DFT results

## HI* dissociation to H* and I* on the Al-terminated θ-CuAl2(001) surface
optB88-vdW//rev-vdW-DF2 results
remark: the same calculation in rev-vdW-DF2 missed its lab check
activation energy from the adsorbed reactant: 0.07 eV
transition-state energy referenced to the vapour-phase reactant: -0.29 eV

## dissociation of adsorbed CH3CNCH3 into adsorbed CH3NCCH2 and an adsorbed H atom on Si-terminated MnP-type RhSi(011) (axes b < a < c)
RPBE//rev-vdW-DF2 results
activation energy from the adsorbed reactant: 1.29 eV

## the reaction TaH(Cp)* → TaH* + (Cp)* on Si-terminated TaSi2(10-12)
r2SCAN+rVV10//rev-vdW-DF2 results
remark: the same calculation in rev-vdW-DF2 missed its lab check
activation energy from the adsorbed reactant: 3.20 eV

## AlH3(N(CH3)3)* → AlH2(N(CH3)3)* + H* on Rh(111)
RPBE//rev-vdW-DF2 results
remark: it probably has a faster way to split
activation energy from the adsorbed reactant: 0.06 eV
transition-state energy referenced to the vapour-phase reactant: -2.78 eV

## reaction Al(N(CH3)2)(Cp)* → Al(N(CH3)2)* + (Cp)* on Al-terminated RuAl(100)
r2SCAN+rVV10//rev-vdW-DF2 results
remark: the same calculation in rev-vdW-DF2 missed its lab check
activation energy from the adsorbed reactant: 0.64 eV

## loss of one H atom from adsorbed (CH3)3CNH2 to the Mo(110) surface, leaving CH3C(CH2)(CH3)NH2* and H*, at a PF3 precoverage of 3.6 per nm², periodic surface cell of 1.12 square nanometres
RPBE//rev-vdW-DF2 results
activation energy from the adsorbed reactant: 0.82 eV
ΔE_TS relative to the clean surface (gas-phase reference for both): 0.04 eV

## loss of one H atom from adsorbed CH3CH2CH2CH to the surface, forming CH3CH2CH2C* and H*, on Si-terminated TiSi2 (C54) (111)
rev-vdW-DF2 results
remark: this method missed its lab check
activation energy from the adsorbed reactant: 0.57 eV

## the reaction Zn(N(CH3)2)(C2H5)* → Zn(N(CH3)2)* + C2H5* on W(110)
r2SCAN+rVV10//rev-vdW-DF2 results
remark: the same calculation in rev-vdW-DF2 missed its lab check
activation energy from the adsorbed reactant: 0.34 eV
transition-state energy referenced to the vapour-phase reactant: -2.87 eV

## Ta–ligand bond scission (Ta((CH3)3CNH2)(NH)* → Ta(NH)* + (CH3)3CNH2*) on the N termination of ε-TaN(10-11)
RPBE//rev-vdW-DF2 results
remark: the barrier may be far too high, as the path may not begin at the reactant's lowest pose
activation energy from the adsorbed reactant: 1.34 eV

## cyclo[C(CHCH3)CHCHCHCHCH]* → cyclo[C(CHCH2)CHCHCHCHCH]* + H* on Ru(0001)
r2SCAN+rVV10//rev-vdW-DF2 results
remark: the same calculation in rev-vdW-DF2 missed its lab check
activation energy from the adsorbed reactant: 0.64 eV

## loss of one N atom from adsorbed CHC(CH)N to the surface, forming CHCCH* and N*, on Si-terminated CoSi2(111)
rev-vdW-DF2 results
remark: this method missed its lab check; the surface itself rearranges; a much lower path may exist
activation energy from the adsorbed reactant: 1.75 eV

## the reaction SiFCH3* → CH3* + SiF* on Si-terminated tetragonal MoSi2(112)
r2SCAN+rVV10//rev-vdW-DF2 results
remark: the same calculation in rev-vdW-DF2 missed its lab check
activation energy from the adsorbed reactant: 1.17 eV

## dissociation of adsorbed CN into C* and N* on Ni(111)
optB88-vdW//rev-vdW-DF2 results
remark: the same calculation in rev-vdW-DF2 missed its lab check
activation energy from the adsorbed reactant: 1.90 eV

## elementary step cyclo[CCHCHCHCHCH]_ads → cyclo[CCCHCHCHCH]_ads + H_ads at the Si-terminated Mo3Si(110) surface
r2SCAN+rVV10//rev-vdW-DF2 results
remark: the same calculation in rev-vdW-DF2 missed its lab check
activation energy from the adsorbed reactant: 0.85 eV

## reaction Ti(N(CH3)2)3(Cp)* → Ti(CH3NCH2)(N(CH3)2)2(Cp)* + H* on Si-terminated TiSi(210) (axes b < c < a)
r2SCAN+rVV10//rev-vdW-DF2 results
remark: the same calculation in rev-vdW-DF2 missed its lab check
activation energy from the adsorbed reactant: 0.82 eV
transition-state energy referenced to the vapour-phase reactant: -0.45 eV

## reaction Al(CH3CH(CH2)CH3)2(N(CH3)2)* → Al(CH3CH(CH2)CH3)2* + N(CH3)2* on Al-terminated Al3Ti(110)
RPBE//rev-vdW-DF2 results
activation energy from the adsorbed reactant: 0.73 eV
transition-state energy referenced to the vapour-phase reactant: 0.51 eV

## the reaction HF* → F* + H* on Al/Rh-terminated RhAl(110)
optB88-vdW//rev-vdW-DF2 results
remark: the same calculation in rev-vdW-DF2 missed its lab check
activation energy from the adsorbed reactant: 0.09 eV
transition-state energy referenced to the vapour-phase reactant: -0.16 eV

## bond scission of adsorbed CH2CHCH2 that gives CH2CHCH* and H* on cobalt (0001)
rev-vdW-DF2 results
remark: this method missed its lab check
activation energy from the adsorbed reactant: 0.50 eV

## reaction Ni(Me-amd)* → Ni(CH3NC(CH3)NCH2)* + H* on Ni/Si-terminated NiSi(111), Me-amd: N,N'-dimethylacetamidinate
RPBE//rev-vdW-DF2 results
remark: the barrier may be too low, as DFT didn't follow the whole path
activation energy from the adsorbed reactant: 1.48 eV

## decomposition of adsorbed Ti(C6H6)(NH2) to adsorbed Ti(NH2) and adsorbed C6H6 on N/Ti-terminated TiN(100)
rev-vdW-DF2 results
remark: this method missed its lab check
activation energy from the adsorbed reactant: 1.83 eV

## CHCHO* → HCO* + CH* on Cu(111)
r2SCAN+rVV10//rev-vdW-DF2 results
remark: the same calculation in rev-vdW-DF2 missed its lab check
activation energy from the adsorbed reactant: 1.89 eV

## the reaction Al(CH3CH(CH2)CH3)2(acac)* → Al(CH3CH(CH2)CH3)(acac)* + CH3CH(CH2)CH3* on Al/Ir-terminated IrAl(110), acac: acetylacetonate
optB88-vdW//rev-vdW-DF2 results
remark: the same calculation in rev-vdW-DF2 missed its lab check; DFT didn't follow the whole path
activation energy from the adsorbed reactant: 0.47 eV
transition-state energy referenced to the vapour-phase reactant: -1.51 eV

## the reaction W((CH3)3CN)* → W(CH3C(CH2)(CH3)N)* + H* on Si-terminated tetragonal WSi2(112)
r2SCAN+rVV10//rev-vdW-DF2 results
remark: the same calculation in rev-vdW-DF2 missed its lab check
activation energy from the adsorbed reactant: 1.93 eV

## CH2C(CH)O* → CH2CO* + CH* on Ir(111)
RPBE//rev-vdW-DF2 results
activation energy from the adsorbed reactant: 0.50 eV

## Al(N(CH3)2)Cl* → AlCl* + N(CH3)2* on the Al/Ni-terminated NiAl(110) surface
RPBE//rev-vdW-DF2 results
activation energy from the adsorbed reactant: 0.98 eV

## reaction Al(N(CH3)2)2(MeCp)* → Al(N(CH3)2)(MeCp)* + N(CH3)2* on Al/Sc-terminated Al3Sc(111)
r2SCAN+rVV10//rev-vdW-DF2 results
remark: the same calculation in rev-vdW-DF2 missed its lab check
activation energy from the adsorbed reactant: 0.63 eV
transition-state energy referenced to the vapour-phase reactant: -1.60 eV

## the reaction AlFI2* → AlI2* + F* on Al/Co-terminated CoAl(110)
r2SCAN+rVV10//rev-vdW-DF2 results
remark: the same calculation in rev-vdW-DF2 missed its lab check; an adsorbate has partly split; the energy of spin polarization is rev-vdW-DF2's; the barrier may be too low, as DFT didn't follow the whole path; the slab's lower magnetic state isn't used
activation energy from the adsorbed reactant: 2.03 eV

## decomposition of adsorbed CH2NH2 to adsorbed CH2 and adsorbed NH2 on Co/Si-terminated CoSi(100)
r2SCAN+rVV10//rev-vdW-DF2 results
remark: the same calculation in rev-vdW-DF2 missed its lab check; the slab's lower magnetic state isn't used
activation energy from the adsorbed reactant: 1.06 eV

## AlH(CH3)I* -> AlH(CH3)* + I* on γ-TiAl(110) with Al termination
RPBE//rev-vdW-DF2 results
activation energy from the adsorbed reactant: 0.07 eV
transition-state energy referenced to the vapour-phase reactant: -1.17 eV